HSE06 on r2SCAN geometries predicts that a Zn atom (bonded to 5 O; to 4 O without the defect; 2.46 Å from the defect) at interstitial H (charge +1; as a hydroxyl; nearest metals Zn at 2.5 Å, Zn at 2.5 Å, Zn at 2.5 Å, In at 2.6 Å and Zn at 3.1 Å) in amorphous InGaZnO_x (In/Ga/Zn molar ratio 1/3/6) (remark: such values missed their lab check; a learned potential made the glass) has a ⁶⁷Zn quadrupolar coupling constant C_Q of -10.7 MHz.

LAK ΔSCF on r2SCAN geometries predicts that the nearest metal to an H on metal at interstitial H (charge -1) in amorphous InGaZnO4 (remark: not checked against measurements; a learned potential made the glass; some sites include a lasting rearrangement of the glass; most sites probably have a lower form) has a 1σ scatter in ΔEB(In 3d) over 16 sites where the atom is In of 0.23 eV and a 1σ scatter in ΔEB(Zn 2p) over 30 sites where the atom is Zn of 0.25 eV.

RPBE at r2SCAN's lattice predicts that Be-site Li adjacent to Be-site B (Li_{Be}–B_{Be}) in wurtzite BeO in #186 (charge 0, Cs symmetry, atom: the defect's B, with 4 O as neighbours) has an ωE (stiffest axis, all other atoms clamped) of 896 cm^-1.

ωB97X-D3(BJ) predicts that gaseous CoI2⁻ (triplet, anion of: cobalt diiodide) has a vibrational wavenumber in the harmonic approximation (mode 1 out of 4, lowest first) of 65 cm^-1, a vibrational wavenumber in the harmonic approximation (mode 2 out of 4, lowest first) of 68 cm^-1, a vibrational wavenumber in the harmonic approximation (mode 3 out of 4, lowest first) of 134 cm^-1 and a vibrational wavenumber in the harmonic approximation (mode 4 out of 4, lowest first) of 293 cm^-1.